Computed values

Formula & Space group & Case & Method & Remark & Result \\
\hline
Ca4LaSe5 & I4/mmm, No. 139 & neutral Se-site vacancy (V_Se) (next to 6 Ca), simulation box of 30 atoms & r2SCAN & - & density of states within about 0.4 eV of the Fermi level 0.228 states/eV per atom \\
V5Ga3 & I-4m2, No. 119 & (100) surface plane, 9.1 Å thin film & HSE06 & - & calculated band gap 0.00 eV \\
Mn3Sn & P6_3/mmc, No. 194 & - & PBEsol & - & formation energy 0.10 eV per atom \\
PtNi2Si4 & R-3m, No. 166 & (11-20) surface plane, 9.2 Å thin film & HSE03 & doubtful: it includes the strain energy of another functional's geometry & surface energy 1.58 J/m² \\
BaOsF6 & R-3m & - & Hartree-Fock & - & largest spin moment on one atom 1.408 μB \\
PdAgZn2 & P4/mmm, No. 123 & (110) surface plane, 8.0 Å thin film & PBEsol & - & mean distance to the nearest neighbour 2.610 Å; distance between the film's outermost nuclei 6.090 Å; shortest distance between two atoms 2.542 Å \\
ZrV3Mo2N6 & P3m1, No. 156 & - & mBEEF & - & density of states within about 0.4 eV of the Fermi level 0.517 states/eV per atom \\
RbAgI2 & I-4m2, No. 119 & (100) surface plane, 6.7 Å thin film & PBEsol & doubtful: the cell's symmetry or starting geometry may have kept it from a lower structure & electron affinity 2.47 eV \\
Sr3VSi2O8 & P-3m1, No. 164 & neutral Si-site vacancy (v_Si), simulation box of 42 atoms & PBEsol & - & net spin moment of the cell 5 μB; largest spin moment on one atom 1.202 μB \\
Ni3AsS & Pmc2_1, No. 26 & (010) surface plane, 12.9 Å thin film & optB88-vdW & - & density of states within about 0.2 eV of the Fermi level 0.742 states/eV per atom \\
Hf2ZnN & - & (11-20) thin film, ≈10-Å-thick layer with the outermost Zn substituted by Mg, indices in the ordered crystal's lattice basis & HSE03 & - & calculated band gap 0.00 eV \\
infinite-layer SrCuO2 & - & substitutional W impurity at the Cu site (W_Cu), 1 in every 8 substituted & HSE06 & - & density of states within about 0.4 eV of the Fermi level 0.135 states/eV per atom \\